Simulation summary

## In$_4$Ag$_4$Te$_7$Se (P1)
r2SCAN results
energy of mixing from AgInTe2 and AgInSe2 in the P21 structure: 2.710 meV/atom